Calculated properties

α-cristobalite SiO2(101) with 4.9 Si-CH3 per nm², recoil ejection of O from the surface, kick along the outward normal to the O atom, which has 2 O-Si bonds to the surface and lies 2.45 Å below the highest atom, 1.63 nm² cell at 0 K
functional: r2SCAN
mean length of its O-Si bonds to the surface (before the kick): 1.62 Å
pre-kick Bader charge of the kicked O: -1.62 e
average Bader charge on the bonded Si neighbours prior to recoil: 3.17 e